rhombohedral ordered NaCl0.5Br0.5 (R-3m, rhombohedral) was studied in r²SCAN, where its volume equals 24 Å³/atom.